| compound | space group | system | theory | remark | result |
|---|---|---|---|---|---|
| ZrSi₂ (zirconium disilicide) | Cmcm | interstitial Mg | PBEsol on r2SCAN geometries | not checked against measurements | Mg defect formation energy (reference: elemental bulk Mg) 3.44 eV |
| WC | P-6m2 | La on W's site, rich limits set by the pure elements or spontaneous vacancies, ignoring other compounds | optB86b-vdW on r2SCAN geometries | not checked against measurements; may not be converged with the cell's size | heat of solution of bulk lanthanum at the W-rich limit 6.72 eV; heat of solution of bulk lanthanum at the C-rich limit 6.22 eV |
| Ta₂N (ditantalum nitride) | P-31m | Y-on-Ta substitution | PBEsol on r2SCAN geometries | not checked against measurements | solution energy of Y relative to bulk Y and bulk Ta 0.51 eV |
| NiSi2 | Fm-3m | Ta on Si's site, rich limits set by the pure elements or spontaneous vacancies, ignoring other compounds | RPBE on r2SCAN geometries | not checked against measurements | heat of solution of bulk tantalum at the Ni-rich limit 0.25 eV; heat of solution of bulk tantalum at the Si-rich limit 0.72 eV |